DFT results

crystal	system	method	remark	In 1s XPS binding energy shift (initial-state approximation) referenced to the mean of all In sites in the defect-free film [eV]	initial-state In 1s core-level shift (CLS) from the same atom's binding energy in the pristine structure [eV]
amorphous InGaZnO4 (a-InGaZnO4)	In atom (bonded to 6 O; to 5 O without the defect; 3.83 Å from the defect) at interstitial H (charge -1; as H on metal; nearest metals Ga at 1.6 Å, Zn at 2.0 Å, Ga at 2.8 Å, In at 3.0 Å and Ga at 3.3 Å)	r2SCAN	not checked against measurements; a learned potential made the glass; usually not the lowest form at this charge; includes a lasting rearrangement of the glass; without the cell's charged background, about 0.2 eV higher per unit of positive charge; with the core hole its sign may differ	0.46	0.07